Calculated properties

Crystal; Symmetry; System; Functional; Remark; Result
Cu1 S2 Ti1; #10; -; r2SCAN+rVV10; -; "density 4.51 g/cm^3; energy of cohesion 4.93 eV atom⁻¹; electronic DOS g(EF) 0.482 per eV per atom"
phosphorus(V) oxide (P2O5); #11; -; r2SCAN+rVV10; -; magnetization M 0.0 μB/atom
Bi1 Cd1 Na3 O1; #63; (1 3 0) facet; r2SCAN+rVV10; -; ionisation energy 2.6 eV
CoRhIn2; Fm-3m; (110) surface; r2SCAN; -; work function Φ 4.5 eV
SrMg4O5; R-3m; -; r2SCAN; -; cell volume per atom 11 A^3/atom
CrSeBr; Pmmn; -; r2SCAN+rVV10; -; "shear modulus of elasticity 24 GPa; tensile modulus 58 GPa"
As2 Ga3 Sb1; #5; -; r2SCAN+rVV10; -; "density 5.47 g/cm^3; decomposition energy (negative if stable) 18 meV per atom; energy of cohesion 3.35 eV atom⁻¹"
ZnNbF6; Pnma; -; r2SCAN+rVV10; the magnetic order is undecided; magnetization M 0.0 μB/atom
As2 Ge1 Pd1; #14; -; r2SCAN+rVV10; -; cell volume per atom 20 A^3/atom
CuHgPCl; I4/mmm; -; r2SCAN+rVV10; -; formation energy from the elements -0.1 eV atom⁻¹
Sb1 Se2; #12; spin-restricted; r2SCAN+rVV10; -; formation energy from the elements -0.2 eV atom⁻¹
Cs5AgS2; P21/c; (010) surface; r2SCAN; -; ionisation energy 2.6 eV
La2CoTiS5; Pnma; -; r2SCAN+rVV10; -; cell volume per atom 20 A^3/atom
Hg1 Ni3 O4; #166; -; r2SCAN+U; -; calculated electronic band gap 0.4 eV
Ba1 O1 Zn1; #139; -; r2SCAN; -; formation energy from the elements -1.8 eV atom⁻¹
Fe2 Mg2 Se5; #5; -; r2SCAN+rVV10; -; "largest site-resolved magnetic moment 3.25 μ_B; μ0M 0.00 T; min(E_non-FM) − EFM -301 meV per magnetic atom"